Computed values

crystal  system  functional  remark  enthalpy relative to the separated reactants at 298 K [kJ mol⁻¹]
an intermediate of the gas-phase ligand exchange PtH2(MeCp)(CH3) + AlH3 → PtH3(MeCp) + AlH2(CH3)  singlet, with both the old and the new bonds  r2SCAN-D4//ωB97X-D3(BJ)  not checked against measurements  -52.0
intermediate species in the vapor-phase ligand exchange of WBr5 with AlI3 producing WBr4I and AlBrI2  doublet intermediate bearing both the old and the new bond  r2SCAN-D4//ωB97X-D3(BJ)  not checked against measurements; strong spin-orbit coupling is left out  -81.4
reactant-side complex (gas-phase protolysis, W(CH3O)3Cl2 + CH3OH → W(CH3O)4Cl + HCl)  total electron spin 1/2  PBE0-D3(BJ)//ωB97X-D3(BJ)  not checked against measurements; strong spin-orbit coupling is left out  -80.2
the reactant complex of the gas-phase ligand exchange Mo((CH3)3CN)2(N(CH3)2)2 + Al(CH3)3 → Mo((CH3)3CN)2(N(CH3)2)(CH3) + Al(N(CH3)2)(CH3)2  singlet  r2SCAN-D4//ωB97X-D3(BJ)  not checked against measurements  -105.6
reactant-side complex (gas-phase protolysis, BCl3 + CH3SH → BCl2SCH3 + HCl)  singlet spin state  r2SCAN-D4//ωB97X-D3(BJ)  not checked against measurements  -36.2
encounter complex for gas-phase conversion of RhF6 and TiCl4 into RhClF5 and TiCl3F by ligand exchange  total spin 3/2  PW6B95-D3(BJ)//ωB97X-D3(BJ)  not checked against measurements  -161.6
the reactant complex of the gas-phase insertion MoHCp(CO)3 + SiH2 → Mo(SiH3)Cp(CO)3  singlet  ωB97M-V//ωB97X-D3(BJ)  not checked against measurements  -59.6
an intermediate of the gas-phase ligand exchange Pt(CH3)2(cod) + SiH(CH3)3 → PtH(CH3)(cod) + Si(CH3)4  singlet, whose only reacting bonds are the old Pt-C and the new Pt-H; cod: 1,5-cyclooctadiene  r2SCAN-D4//ωB97X-D3(BJ)  not checked against measurements  12.6